Zr3NbAl2 (space group P-3m1) by DFT-r2SCAN (remark: metallic, and in good metals electrons carry most of the heat) -> K/G 1.93, longitudinal elastic wave velocity (v<sub>l</sub>) 5.81 km/s, transverse sound velocity 3.22 km/s, average sound velocity 3.59 km/s, θ<sub>D</sub> 395 K, theoretical minimum κ<sub>L</sub> 0.94 W/(m·K)
Ba6Mg5Ag (space group Cmmm) by DFT-r2SCAN (remark: metallic, and in good metals electrons carry most of the heat) -> K/G 1.79, longitudinal elastic wave velocity (v<sub>l</sub>) 2.91 km/s, transverse sound velocity 1.65 km/s, average sound velocity 1.83 km/s, θ<sub>D</sub> 159 K, theoretical minimum κ<sub>L</sub> 0.29 W/(m·K)